HSE06@PBE gives α-Ga2O3 (R-3c) (+1.2% uniaxial strain along [0001]) a calculated band gap of 3.9 eV. In experiments on unstrained Ga2O3 (α, corundum, R-3c), the band gap is 5.1 eV.